Calculated properties

formula  case  method  remark  A_iso(⁶⁹Ga) [MHz]  anisotropic part (A∥ − a_iso)/2 of the ⁶⁹Ga hyperfine interaction [MHz]
monoclinic gallium sesquioxide  pair made of a missing O atom and a S dopant on an O site, charge +1, spin 1/2, on the O site with 3 Ga at a mean 1.91 Å and the O site with 3 Ga at a mean 1.91 Å, about C1 symmetry, nucleus: Ga with 5 O at 1.90 to 2.05 Å, 3.43 Å from the atom with the most spin  PBEsol on HSE06 geometries  this charge is never the stable one; the isotropic part lacks core polarization  257  12.2
wurtzite gallium mononitride  Pd dopant on a Ga site, charge -1, spin 1, about Cs symmetry, nucleus: Ga with 4 N at 1.91 to 1.95 Å, 3.19 Å from the atom with the most spin  r2SCAN on HSE06 geometries  the isotropic part lacks core polarization; in a test radical the isotropic part was over 25% off the all-electron value  -12.7  1.04